First-principles data

Calculations on MgGeO3 (space group R-3, No. 148) (temperature: 300, mass of: Mg, mass: 65.4) with Boltzmann equation in PET-MAD, on a structure that the potential relaxed and DFT didn't, with Mg's mass set to 65.4 yield a share of the lattice thermal conductivity that is tunnelling between modes at 300 K by the Boltzmann equation in a learned potential, with one element's mass changed of 2.47 %, a share of the heat-carrying phonons' scattering that is by four-phonon collisions at 300 K by the Boltzmann equation in a learned potential, with one element's mass changed of 3.0 %, a free path beyond which half of the heat is carried at 300 K by the Boltzmann equation in a learned potential, with one element's mass changed of 69.1 nm, a lattice thermal conductivity along a at 300 K by the Boltzmann equation in a learned potential, with one element's mass changed of 15.75 W/(m K), a lattice thermal conductivity along b at 300 K by the Boltzmann equation in a learned potential, with one element's mass changed of 15.75 W/(m K) and a lattice thermal conductivity along c at 300 K by the Boltzmann equation in a learned potential, with one element's mass changed of 13.68 W/(m K).